First-principles data

| compound | space group | system | method | remark | result |
|---|---|---|---|---|---|
| (100)-oriented WTiO4 surface | P21212 | 4.6 Å film | HISS | doubtful: this k-mesh is coarse for a metal | electron affinity χ 4.69 eV |
| SrMgPt2Zn | I-4m2 | - | PET-MAD-S 1.6 (machine-learned potential) | - | volume 20.5 Å3/atom |
| BaAgZn2 | R3m | - | PET-OMAD-S (machine-learned potential) | without LO-TO splitting | ω_max(Γ) 181 cm^-1 |
| (100)-oriented La6RuTe5 surface | C2/m | 11.0 Å film | SCAN+rVV10 | - | vacuum work function 2.92 eV |